Computed values

According to ωB97X-D3(BJ), the gas-phase oxidative addition Rh(hfac)(CO) + SiH2Cl2 -> Rh(SiH2Cl)(hfac)Cl(CO) (hfac = hexafluoroacetylacetonate) (hfac: hexafluoroacetylacetonate) has a Hirshfeld charge at the Rh center of the product of 0.34 e.